Simulation summary

Within r²SCAN, As-site-doped GaAs (F-43m) with 6.9×10²⁰ Te atoms per cm³ (3.12% of that sublattice) (without spin-orbit coupling, periodic arrangement of neutral dopant atoms, undoped bulk r2SCAN cell dimensions) (remark: not checked against measurements) is found to have a calculated host bandgap before doping of 0.926 eV.
Si-site-doped SiGe (F-43m) with 3.7×10²⁰ Ga atoms per cm³ (1.56% of that sublattice) (chemically ordered alloy, periodic neutral impurities, r2SCAN lattice of the undoped host, spin-orbit coupling neglected) was studied in r²SCAN (remark: not checked against measurements), where its calculated host bandgap before doping equals 0.774 eV.